Computed values

When KMnP2S7 in C2 is calculated with PET-OMat-S (machine-learned potential), the lowest optical-branch frequency at the BZ center (negative for an imaginary mode) is 20.03 cm⁻¹. When CdHgS2 in P3m1 (+2.4% biaxial (10-10) strain at constant perpendicular cell length) is calculated with LDA, the lowest optical-branch frequency at the BZ center (negative for an imaginary mode) is 35.02 cm⁻¹. We ran PBEsol on AlN in P6_3/mmc (uniaxially strained by -0.75% along [11-20]) and found that its lowest optical-branch frequency at the BZ center (negative for an imaginary mode) is 194.7 cm⁻¹. We ran PBEsol on Ga3AlS6 in R3 and found that its lowest optical-branch frequency at the BZ center (negative for an imaginary mode) is 81.89 cm⁻¹. When Pb2NCl in P-4m2 is calculated with PBEsol, the lowest optical-branch frequency at the BZ center (negative for an imaginary mode) is -67.31 cm⁻¹. When a two-dimensional crystal of TlGaS2 (biaxially strained in plane by +2%) is calculated with LDA, the lowest optical-branch frequency at the BZ center (negative for an imaginary mode) is 45.47 cm⁻¹. We ran r2SCAN+D3(BJ) on BAl3Sb2As2 in Amm2 and found that its lowest optical-branch frequency at the BZ center (negative for an imaginary mode) is 50.89 cm⁻¹. When WPt in P4/mmm (uniaxially strained by -4.5% along [110]) is calculated with r²SCAN, the lowest optical-branch frequency at the BZ center (negative for an imaginary mode) is 83.76 cm⁻¹. We ran PET-OMat-S (machine-learned potential) on Li3Bi in P6_3/mmc and found that its lowest optical-branch frequency at the BZ center (negative for an imaginary mode) is 37.45 cm⁻¹. We ran MACE-MPA-0 (machine-learned potential) on MnCoPd3Ni3 in P-4m2 (remark: not the ground state) and found that its lowest optical-branch frequency at the BZ center (negative for an imaginary mode) is 106.1 cm⁻¹. When In5GaAs6 in P-4m2 (at 0.5 GPa) is calculated with r²SCAN, the lowest optical-branch frequency at the BZ center (negative for an imaginary mode) is 40.55 cm⁻¹. We ran PBEsol on a two-dimensional crystal of Cu2WS4 (+4% in-plane uniaxial strain perpendicular to the shortest lattice vector, other dimensions fixed) and found that its lowest optical-branch frequency at the BZ center (negative for an imaginary mode) is 95.58 cm⁻¹. When hcp Fe ((0001) biaxial strain, ε = +1.5%) is calculated with PBE, the lowest optical-branch frequency at the BZ center (negative for an imaginary mode) is 235.6 cm⁻¹. When Cd2SSe in P-6m2 ((0001) biaxial strain, ε = -1.2%) is calculated with PBEsol, the lowest optical-branch frequency at the BZ center (negative for an imaginary mode) is 62.94 cm⁻¹. We ran r²SCAN on VFeSb in F-43m (same cell size and shape as NbFeSb) (remark: doubtful) and found that its lowest optical-branch frequency at the BZ center (negative for an imaginary mode) is 159.6 cm⁻¹. When RbBiF4 in R-3m is calculated with SevenNet-l3i5 (machine-learned potential), the lowest optical-branch frequency at the BZ center (negative for an imaginary mode) is -69.57 cm⁻¹. When CaI2 in Pnnm is calculated with PBEsol (remark: doubtful), the lowest optical-branch frequency at the BZ center (negative for an imaginary mode) is 33.25 cm⁻¹. When Li4TaRh3O8 in R-3m is calculated with PET-OMat-S (machine-learned potential), the lowest optical-branch frequency at the BZ center (negative for an imaginary mode) is -157.8 cm⁻¹. When YAuO2 in P6_3/mmc is calculated with PBE, the lowest optical-branch frequency at the BZ center (negative for an imaginary mode) is 29.27 cm⁻¹, the average high-frequency dielectric constant is 5.425, the static refractive index n(0) averaged over directions is 2.329 and the birefringence n_∥ − n_⊥ relative to the optic axis is -0.086. When Zr2Ti3N5 in C2/m is calculated with MACE-MPA-0 (machine-learned potential), the lowest optical-branch frequency at the BZ center (negative for an imaginary mode) is 114.2 cm⁻¹. When WMo7Ir5Pt3 in Pm is calculated with MACE-MPA-0 (machine-learned potential), the lowest optical-branch frequency at the BZ center (negative for an imaginary mode) is 68.73 cm⁻¹. We ran MACE-MPA-0 (machine-learned potential) on MgY2O4 in I4/mmm and found that its lowest optical-branch frequency at the BZ center (negative for an imaginary mode) is -102.9 cm⁻¹. We ran r²SCAN on LiGa3 in Pm-3m and found that its lowest optical-branch frequency at the BZ center (negative for an imaginary mode) is 93.88 cm⁻¹. We ran PBEsol on 4H-Ge in P6_3/mmc ((0001) biaxial strain, ε = +1%) and found that its lowest optical-branch frequency at the BZ center (negative for an imaginary mode) is 46.20 cm⁻¹. We ran rev-vdW-DF2 on LiIn2Sn in Fm-3m and found that its lowest optical-branch frequency at the BZ center (negative for an imaginary mode) is 77.05 cm⁻¹. We ran PBE on WGe2 in I4/mmm and found that its lowest optical-branch frequency at the BZ center (negative for an imaginary mode) is 164.2 cm⁻¹. We ran PET-OMAD-S (machine-learned potential) on HfZrV2W2 in Pmma and found that its lowest optical-branch frequency at the BZ center (negative for an imaginary mode) is 90.68 cm⁻¹. We ran PBE on ZnCdS2 in P4/mmm and found that its lowest optical-branch frequency at the BZ center (negative for an imaginary mode) is -88.63 cm⁻¹. We ran PBEsol on TaTiC2 in P4/mmm and found that its lowest optical-branch frequency at the BZ center (negative for an imaginary mode) is 239.5 cm⁻¹. When ZrC in P6_3mc is calculated with PBEsol, the lowest optical-branch frequency at the BZ center (negative for an imaginary mode) is 92.43 cm⁻¹. When Pb2TiSnO6 in Pmm2 is calculated with MACE-MPA-0 (machine-learned potential), the lowest optical-branch frequency at the BZ center (negative for an imaginary mode) is -41.33 cm⁻¹. When a two-dimensional crystal of NaNbCl6 is calculated with PET-OMat-S (machine-learned potential), the lowest optical-branch frequency at the BZ center (negative for an imaginary mode) is 17.98 cm⁻¹.